r²SCAN-D4//ωB97X-D3(BJ) gives the reactant complex of the gas-phase ligand exchange Ir(cod)Cp + AlCl3 → Ir(cod)Cl + AlCpCl2 (singlet; cod: 1,5-cyclooctadiene) (remark: not checked against measurements) a H − H(separated reactants) at 298 K of -74.5 kJ/mol.

PBE0-D3(BJ)//ωB97X-D3(BJ) gives the reactant complex of the gas-phase ligand exchange B(CH3)3 + SiH3N(CH3)2 → B(CH3)2(N(CH3)2) + SiH3CH3 (singlet state) (remark: not checked against measurements) a H − H(separated reactants) at 298 K of -42.1 kJ/mol.

r²SCAN-D4//ωB97X-D3(BJ) predicts that the gas-phase adduct of Nb(CH3)3Cl2 with SiH3N(CH3)2 preceding ligand exchange to Nb(N(CH3)2)(CH3)3Cl and SiH3Cl (singlet state) (remark: not checked against measurements) has a H − H(separated reactants) at 298 K of 1.4 kJ/mol.

PBE0-D3(BJ)//ωB97X-D3(BJ) predicts that the post-reaction complex for the gas-phase ligand metathesis RhCl(CO)2 + BBr3 → RhBr(CO)2 + BBr2Cl (singlet state) (remark: not checked against measurements) has a H − H(separated reactants) at 298 K of -138.4 kJ/mol.

ωB97M-V//ωB97X-D3(BJ) predicts that the product complex of the gas-phase abstraction NiCl2 + GeH3 → NiCl + GeH3Cl (doublet) (remark: not checked against measurements) has a H − H(separated reactants) at 298 K of -159.9 kJ/mol.

PW6B95-D3(BJ)//ωB97X-D3(BJ) predicts that the product complex for the gas-phase protonolysis reaction Si(OCH3)3(OH) + H2O → Si(OCH3)2(OH)2 + CH3OH (singlet state) (remark: not checked against measurements) has a H − H(separated reactants) at 298 K of -28.6 kJ/mol.

ωB97M-V//ωB97X-D3(BJ) predicts that the product complex of the gas-phase ligand exchange Ir(hfac)(CO)2 + SiH2Cl2 → IrCl(CO)2 + SiH2ClOC(CF3)(CHC(CF3)(O)) (singlet; hfac: hexafluoroacetylacetonate) (remark: not checked against measurements) has a H − H(separated reactants) at 298 K of 8.2 kJ/mol.

PBE0-D3(BJ)//ωB97X-D3(BJ) predicts that the product complex of the gas-phase protolysis Ir(acac)(CO)2 + HBr → IrBr(CO)2 + Hacac (singlet; Hacac: acetylacetone (enol), acac: acetylacetonate) (remark: not checked against measurements) has a H − H(separated reactants) at 298 K of -62.9 kJ/mol.

PW6B95-D3(BJ)//ωB97X-D3(BJ) gives the reactant complex of the gas-phase protolysis Sc(OH)Cl2 + H2O → Sc(OH)2Cl + HCl (singlet) (remark: not checked against measurements) a H − H(separated reactants) at 298 K of -105.7 kJ/mol.

r²SCAN-D4//ωB97X-D3(BJ) gives the product complex of the gas-phase ligand exchange Ta(N(CH3)2)5 + Si2H6 → TaH(N(CH3)2)4 + CH3N(CH3)SiH2SiH3 (singlet) (remark: not checked against measurements) a H − H(separated reactants) at 298 K of 9.8 kJ/mol.

PW6B95-D3(BJ)//ωB97X-D3(BJ) predicts that the reactant-side complex (gas-phase ligand exchange, WH2Cl3 + BH3 → WH3Cl2 + BH2Cl) (spin-1/2 state) (remark: not checked against measurements; a structure keeps a stray imaginary mode; strong spin-orbit coupling is left out) has a H − H(separated reactants) at 298 K of -124.5 kJ/mol.

PW6B95-D3(BJ)//ωB97X-D3(BJ) gives an intermediate formed when Ni(C2H5)Cl undergoes gas-phase ligand exchange with Zn(C2H5)2 to yield Ni(C2H5)2 and Zn(C2H5)Cl (singlet spin state, old bonds retained alongside the new) (remark: not checked against measurements) a H − H(separated reactants) at 298 K of -129.8 kJ/mol.

ωB97M-V//ωB97X-D3(BJ) predicts that the reactant complex of the gas-phase protolysis Sn(N(CH3)2)4 + HCOOH → Sn(N(CH3)2)3(HCOO) + HN(CH3)2 (singlet) (remark: not checked against measurements) has a H − H(separated reactants) at 298 K of -52.6 kJ/mol.

ωB97M-V//ωB97X-D3(BJ) predicts that the reactant complex of the gas-phase oxidative addition RuH2(PF3)3 + HI → RuH3I(PF3)3 (singlet) (remark: not checked against measurements) has a H − H(separated reactants) at 298 K of -89.4 kJ/mol.

PW6B95-D3(BJ)//ωB97X-D3(BJ) predicts that the reactant complex of the gas-phase reaction Hf(MeCp)2(CH3)2 + Si(OH)2(OSiH3)2 → Hf(OSi(OH)(OSiH3)2)(MeCp)2(CH3) + CH4 (singlet; second reactant: a molecular model of a geminal silanol; surface modeled: silica) (remark: not checked against measurements) has a H − H(separated reactants) at 298 K of -34.6 kJ/mol.

ωB97M-V//ωB97X-D3(BJ) gives the product complex of the gas-phase ligand exchange Ru(Me-amd)2(CO)2 + SiH(CH3)3 → RuH(Me-amd)(CO)2 + Si(CH3)3(N(C(CH3)(NCH3))(CH3)) (singlet; Me-amd: N,N'-dimethylacetamidinate) (remark: not checked against measurements) a H − H(separated reactants) at 298 K of -72.0 kJ/mol.

r²SCAN-D4//ωB97X-D3(BJ) predicts that the product complex of the gas-phase ligand exchange MoO2(acac)2 + Al(CH3)3 → MoO2(acac)(CH3) + Al(acac)(CH3)2 (singlet; acac: acetylacetonate) (remark: not checked against measurements) has a H − H(separated reactants) at 298 K of -160.6 kJ/mol.

PBE0-D3(BJ)//ωB97X-D3(BJ) gives the reactant complex of the gas-phase ligand exchange MoOCl3 + Al(N(CH3)2)3 → MoO(N(CH3)2)Cl2 + Al(N(CH3)2)2Cl (doublet) (remark: not checked against measurements) a H − H(separated reactants) at 298 K of -175.1 kJ/mol.

ωB97M-V//ωB97X-D3(BJ) predicts that an intermediate of the gas-phase protolysis MoCp2Cl2 + N2H4 → Mo(NH2NH)Cp2Cl + HCl (singlet electronic state, H still bonded to N and Mo newly bonded to N, no other reacting bonds present) (remark: not checked against measurements) has a H − H(separated reactants) at 298 K of -42.6 kJ/mol.

ωB97M-V//ωB97X-D3(BJ) predicts that the reactant complex of the gas-phase oxidative addition Rh(EtCp)(CO) + HF → RhH(EtCp)F(CO) (singlet state) (remark: not checked against measurements) has a H − H(separated reactants) at 298 K of -32.5 kJ/mol.

ωB97M-V//ωB97X-D3(BJ) gives an intermediate formed when MoBr4 undergoes gas-phase ligand exchange with BCl3 to yield MoBr3Cl and BBrCl2 (triplet spin state, new bonds formed and old bonds not yet broken) (remark: not checked against measurements) a H − H(separated reactants) at 298 K of 12.1 kJ/mol.

ωB97M-V//ωB97X-D3(BJ) gives the product complex of the gas-phase protolysis Rh(cod)Cp + PH3 → Rh(PH2)(cod) + CpH (singlet; cod: 1,5-cyclooctadiene) (remark: not checked against measurements) a H − H(separated reactants) at 298 K of 58.2 kJ/mol.

r²SCAN-D4//ωB97X-D3(BJ) gives a reaction intermediate of RhCl(PF3) + SiHCl3 → RhH(SiCl3)Cl(PF3) (oxidative addition, gas phase) (triplet spin state, new bonds formed and old bonds not yet broken) (remark: not checked against measurements) a H − H(separated reactants) at 298 K of -73.3 kJ/mol.

PBE0-D3(BJ)//ωB97X-D3(BJ) predicts that the reactant complex of the gas-phase protolysis ScCp2Cl + CH3OH → Sc(CH3O)Cp2 + HCl (singlet) (remark: not checked against measurements) has a H − H(separated reactants) at 298 K of -75.0 kJ/mol.

PW6B95-D3(BJ)//ωB97X-D3(BJ) predicts that the reactant complex of the gas-phase abstraction Rh(MeCp)(chd) + O → Rh(cyclo[C(CH2)CHCHCHCH])(chd) + OH (triplet; chd: 1,3-cyclohexadiene) (remark: not checked against measurements) has a H − H(separated reactants) at 298 K of -181.4 kJ/mol.

PBE0-D3(BJ)//ωB97X-D3(BJ) gives the post-reaction complex for the gas-phase ligand metathesis WH2F4 + AlH3 → WH3F3 + AlH2F (singlet state) (remark: not checked against measurements) a H − H(separated reactants) at 298 K of -257.7 kJ/mol.

PW6B95-D3(BJ)//ωB97X-D3(BJ) gives the reactant complex of the gas-phase abstraction Rh(Me-amd)(CO)2 + NH2 → Rh(CH3NC(CH3)NCH2)(CO)2 + NH3 (doublet; Me-amd: N,N'-dimethylacetamidinate) (remark: not checked against measurements) a H − H(separated reactants) at 298 K of -29.0 kJ/mol.

ωB97M-V//ωB97X-D3(BJ) predicts that the reactant complex of the gas-phase protolysis MoH2(EtCp)2 + HI → MoH2(EtCp)I + EtCpH (singlet; EtCpH: 1-ethylcyclopentadiene) (remark: not checked against measurements) has a H − H(separated reactants) at 298 K of -30.1 kJ/mol.

PW6B95-D3(BJ)//ωB97X-D3(BJ) predicts that the reactant-side complex (gas-phase ligand exchange, WH(CH3)5 + BH3 → WH2(CH3)4 + BH2CH3) (singlet state) (remark: not checked against measurements) has a H − H(separated reactants) at 298 K of -123.6 kJ/mol.

PBE0-D3(BJ)//ωB97X-D3(BJ) gives the pre-reactive complex for the protonolysis reaction Ta(NH2)Br4 + NH3 → Ta(NH2)2Br3 + HBr in the gas phase (singlet state) (remark: not checked against measurements) a H − H(separated reactants) at 298 K of -95.8 kJ/mol.

PW6B95-D3(BJ)//ωB97X-D3(BJ) gives the reactant complex of the gas-phase abstraction SiH(N(CH3)2)3 + Cl → SiH(N(CH2)(CH3))(N(CH3)2)2 + HCl (spin-1/2 state) (remark: not checked against measurements) a H − H(separated reactants) at 298 K of -96.6 kJ/mol.

PW6B95-D3(BJ)//ωB97X-D3(BJ) predicts that the pre-reactive complex for the protonolysis reaction W(NH2)Br4 + NH3 → W(NH2)2Br3 + HBr in the gas phase (spin-1/2 state) (remark: not checked against measurements; strong spin-orbit coupling is left out) has a H − H(separated reactants) at 298 K of -98.3 kJ/mol.